Rb2AgLuF6 [Fm-3m, #225] | DFT-HSE06 | density 4.943 g/cm3 | average distance from each atom to its closest neighbor 2.383 Å | a-axis length 9.138 Å | mean bond length between the Lu site and its 6 nearest neighbours 2.132 Å
GeMgSe2 [Cmc21] | DFT-PBEsol | cell volume per atom 25.2 Å3/atom
ZrMn6GaSn5 [P-6m2, #187], in the unit cell of ZrMn6GaPb5 | DFT-r2SCAN | bulk modulus B 48 GPa
ordered MgTe0.2Se0.8 [Immm, #71], under biaxial strain of +2% in the (100) plane, other dimensions fixed | DFT-HSE06 | average distance from each atom to its closest neighbor 2.746 Å | shortest Se–neighbor distance in the first coordination shell 2.714 Å | longest Se–X distance (X = first-shell neighbor) 2.843 Å
Co2Sn3 [P6_3/mmc, #194] | SCAN (remark: doubtful: it includes the strain energy of another functional's geometry) | formation enthalpy 0.06 eV atom⁻¹
SiH8 [I-4m2, #119] | GW (G0W0 from r2SCAN) | calculated bandgap energy 11.49 eV
Hf5Bi4 [I4/m, #87], -0.8% (001) biaxial strain | DFT-r2SCAN | cell volume per atom 26.0 Å3/atom
Cd5Hg2STe6 [Cm], -1.2% biaxial strain in the (001) plane | Stillinger-Weber (force field) | strain-induced change in total energy 2.104 meV per atom | mean in-plane stress σ∥ (positive = tensile) -0.872 GPa
Nb2Cu3 [I4/mmm, #139] | DFT-r2SCAN | a-axis length 3.127 Å | c lattice constant 14.63 Å | density 8.743 g/cm3 | average distance from each atom to its closest neighbor 2.611 Å
TiSn3S4Te4 [C2, #5], +1.5% (100) biaxial strain | WC | density of states within about 0.4 eV of the Fermi energy 0.427 states/eV per atom
LiScZr2O6 [R3, #146] | TASK | calculated smallest direct gap 5.684 eV
Hg2MgSeTe2 [P3m1, #156] | DFT-r2SCAN | cell volume per atom 32.5 Å3/atom
Cd2OSe [I-42d], at 4 GPa | revM06 | calculated smallest direct gap 2.388 eV
Mg2Ir3Ga [R-3m, #166], in the unit cell of Mg2Co3Ga | DFT-PBEsol | elastic constant C33 432.8 GPa | elastic constant C44 76.46 GPa | νH 0.403 | polycrystalline P-wave velocity 5.741 km/s | polycrystalline transverse sound velocity 2.311 km/s | θD^el 327.4 K
AlMo3 [Fm-3m, #225] | DFT-r2SCAN | cell volume per atom 15.3 Å3/atom
BiIn2YTe6 [Cm, #8] | r2SCAN+D3(BJ) | cell volume per atom 33.7 Å3/atom